DFT results

low-density a-InGaZnO$_{4}$ model with ρ = 4.75 g·cm⁻³, O atom (bonded to 1 In, 1 Ga and 2 Zn; 3.78 Å from the defect) at an O vacancy holding one H (charge -1; as H on metal; the missing O was bonded to 2 In, 1 Ga and 1 Zn; nearest metals Zn at 2.1 Å, Ga at 2.2 Å, In at 2.6 Å, Ga at 3.2 Å and In at 3.2 Å) / LAK on r²SCAN geometries (remark: such values missed their lab check; a learned potential made the glass; it may ionize in a larger cell; metals trap two of the electrons, and in HSE06 such forms are almost never as stable as charge +1; includes a lasting rearrangement of the glass) / quadrupole coupling C_Q of ¹⁷O -3.18 MHz
amorphous In-Ga-O with In:Ga = 1:2, O atom (bonded to 1 In and 2 Ga at 1.81 to 2.28 Å), defect-free, quenched sample 1 / LAK on r²SCAN geometries (remark: such values missed their lab check; a learned potential made the glass) / quadrupole coupling C_Q of ¹⁷O 5.69 MHz